Computed values

tetragonal Rb3TeF7 (P4/mbm) | r2SCAN meta-GGA | nearest-neighbour Te–F distance: 2.07 Å | nearest-neighbour Rb–F distance: 2.75 Å
tetragonal La2Ni3Zn5 (P-4m2) | r2SCAN meta-GGA | unscreened free-electron (Drude) plasma energy: 4.43 eV | minimum unscreened plasma energy over polarizations: 2.00 eV | lowest plasmon energy ħω_pl: 12.37 eV | quasi-static Q_LSPR (−ε1/ε2) at 633 nm: 0.56 | absorptance averaged over the solar spectrum in the opaque limit: 33 % | T_vis of a 10 nm film: 26 %
BaIr2Ga2 (I4/mmm) | r2SCAN meta-GGA | λ_dip (reflectance): 470 nm | reflectance at the local minimum of the reflection spectrum: 45 %
cubic K2LiAgF6 (Fm-3m) | r2SCAN meta-GGA | distance to the convex hull: 0.0 meV per atom | E_coh: 3.53 eV per atom | density: 3.75 g/cm³
orthorhombic RbKPdSe2 (Imm2) | HSE06 hybrid DFT | calculated direct band gap: 2.42 eV | calculated band gap with SOC: 1.73 eV
monoclinic Sc8ZnGa2 (C2/m) | r2SCAN meta-GGA | slope of ln(magnetic moment) vs. ln(volume): 2.29 | modulus of hydrostatic compression: 64.8 GPa
cubic Ra2CoMoO6 (Fm-3m) | r²SCAN+U | average electron effective mass: 2.40 m_0
hexagonal W2Fe3Co (P63/mmc) | r2SCAN meta-GGA | unscreened free-electron (Drude) plasma energy: 2.59 eV | minimum unscreened plasma energy over polarizations: 2.44 eV | lowest plasmon energy ħω_pl: 9.47 eV | absorptance averaged over the solar spectrum in the opaque limit: 39 % | T_vis of a 10 nm film: 14 % | bandwidth of hyperbolic dispersion: 0.00 eV
rhombohedral Sr4HgSn2 (R-3m) | r²SCAN shifted to the HSE06 gap+SOC | n(E ⊥ c) at 589 nm: 3.22 | index of refraction along c at a wavelength of 589 nm: 3.29
tetragonal Pd4Pt5Cu (P4/mmm) | r2SCAN meta-GGA | mean Bader effective charge QB of Pd: 0.14 e | mean Bader effective charge QB of Pt: -0.19 e | mean Bader effective charge QB of Cu: 0.42 e
cubic LiMgPtGe (F-43m) | r2SCAN meta-GGA | unscreened free-electron (Drude) plasma energy: 6.44 eV | lowest plasmon energy ħω_pl: 2.11 eV | energy width of the transparent range above the plasmon: 0.00 eV | quasi-static Q_LSPR (−ε1/ε2) at 633 nm: 0.97 | absorptance averaged over the solar spectrum in the opaque limit: 38 % | T_vis of a 10 nm film: 75 %
triclinic C20H25NO4 (P1) | r²SCAN+rVV10 | formation energy: -0.2 eV per atom
tetragonal CsCd4As3 (P4/mmm) | r²SCAN+rVV10 shifted to the HSE06 gap | calculated E_onset − Eg: 0.08 eV | direct-transition absorption onset at α = 10 × 10⁴ cm⁻¹: 1.79 eV | 589 nm absorption coefficient due to k-conserving transitions: 15 per μm | theoretical maximum power conversion efficiency of a 0.5 μm thick solar cell from direct absorption: 25.5 %
Ta12MoO33 (C2) | HSE06 hybrid DFT | calculated band gap Eg: 3.7 eV
NdPO4 (P6222) | HSE06 hybrid DFT (remark: 4f levels left out) | calculated direct band gap: 7.02 eV
Sc6HfZr3 (P21/m) | r2SCAN meta-GGA | ⟨V_Bader⟩(Sc): 16.0 Å3 | ⟨V_Bader⟩(Hf): 39.1 Å3 | ⟨V_Bader⟩(Zr): 34.4 Å3